Calculated properties

Formula; Case; Functional; Remark; Quadrupole interaction constant C_Q of the ⁷¹Ga nucleus [MHz]; Electric field gradient asymmetry parameter
low-density amorphous InGaZnO4 (5.53 g/cm³); Ga atom (bonded to 4 O at 1.81 to 1.89 Å), defect-free, quenched sample 6; r²SCAN; "such values missed their lab check; a learned potential made the glass"; 13.2; 0.36